DFT results

At the r²SCAN level, Be2 Mn1 Nb1 in R-3m shows a net magnetization of 0.00 μB/atom. According to r²SCAN+rVV10, CoSb2Te5 in P-1 has a net magnetization of 0.00 μB/atom. According to HSEsol, Ir2 O5 Ti1 in Cc has a net magnetization of 0.00 μB/atom. At the r²SCAN+rVV10 level, SnSb2Te4 in R-3m shows a net magnetization of 0.00 μB/atom. At the r²SCAN level, As2 Ca3 Mg2 S2 in P21/m shows a net magnetization of 0.00 μB/atom. At the r²SCAN level, Al1 Ti1 in Pmma shows a net magnetization of 0.00 μB/atom. According to r²SCAN+rVV10, Al1 Ga1 Mn1 Se1 Te3 in P1 has a net magnetization of 0.00 μB/atom. At the r²SCAN level, Ba1 Se4 V1 in Pna21 (remark: the magnetic order is undecided) shows a net magnetization of 0.00 μB/atom. At the r²SCAN+rVV10 level, AgNiPS4 in Pna21 shows a net magnetization of 0.00 μB/atom. At the r²SCAN level, N5 U3 in P-1 (remark: the magnetic order is undecided) shows a net magnetization of 0.38 μB/atom. At the r²SCAN+D4 level, TeO2 in P43212 shows a net magnetization of 0.00 μB/atom. At the r²SCAN level, Be3 Cr3 Pt3 Ru4 V1 in Pmm2 (remark: the magnetic order is undecided) shows a net magnetization of 0.16 μB/atom. At the r²SCAN level, ScCo3Ge3 in Pnma shows a net magnetization of 0.00 μB/atom. According to r²SCAN, Ba1 Ga2 Mo1 S6 in P-1 has a net magnetization of 0.00 μB/atom. At the r²SCAN+rVV10 level, Ag2 O6 Sb1 Ta1 in P21 shows a net magnetization of 0.00 μB/atom. At the r²SCAN level, Ca2 O5 Sc2 in P-3m1 shows a net magnetization of 0.00 μB/atom. According to r²SCAN, Co1 N3 Nb2 in P-62m (remark: the magnetic order is undecided) has a net magnetization of 0.30 μB/atom. At the r²SCAN+U level, Zn4TiO5 in P21/c shows a net magnetization of 0.00 μB/atom. At the PBEsol level, MgNi3C in Pm-3m shows a net magnetization of 0.00 μB/atom. According to r²SCAN, Co1 O7 Ta2 in I-4m2 (remark: the magnetic order is undecided) has a net magnetization of 0.10 μB/atom. According to rev-vdW-DF2, Pd3 S6 Sc2 in Im-3m has a net magnetization of 0.00 μB/atom. At the r²SCAN+rVV10 level, Ga2 O7 Ru1 in Pa-3 shows a net magnetization of 0.00 μB/atom. According to r²SCAN+rVV10, In1 Sb2 Sc1 in C2221 has a net magnetization of 0.00 μB/atom. According to r²SCAN, B8 Ba1 in P4/mmm has a net magnetization of 0.00 μB/atom.